Calculated properties

orthorhombic MgCd2HgO4 (Cmmm, orthorhombic) by r2SCAN (remark: doubtful: the cell and its end members may not have kept one structure) -> energy of mixing from MgCd3O4 and MgHg3O4 in the Cmmm structure -7.136 meV/atom